First-principles data

crystal & case & theory & remark & ASR (area-specific resistance) [fΩ m²] & 1 − T̄ (T̄ = mean electron transmission probability) [%] & G/A (Landauer) [×10¹⁵ S/m²] \\
\hline
W-W contact between bcc (110) faces with interfacial Cl at 12.3 at/nm² & sequence from the lowest layer up, close-packed atomic rows parallel to each other & PBEsol + spin-orbit coupling + Landauer transport & the same calculation in r2SCAN missed its lab check on sharp joins of pure metals; an idealized interface; a lower structure may exist & 90.2 & 98.5 & 0.01093 \\
the fcc Cu(111) / 12 F atoms per nm² / fcc Cu(111) junction & listed from the bottom up, close-packed rows parallel, the two leads aligned & r²SCAN + Landauer transport & this method missed its lab check on sharp joins of pure metals; an idealized interface & 7.28 & 89.0 & 0.1223 \\